AlAu$_4$MgZn$_2$ (space group R$\bar{3}$m, rhombohedral), Pb incorporated on the Al sublattice, 1 in every 4 substituted / DFT-r2SCAN / lattice constant a 4.557 angstrom / c-axis length 22.32 angstrom / mean distance between the dopant and its 8 nearest neighbours 2.964 angstrom / lattice volume change on a per-atom basis 3.598 %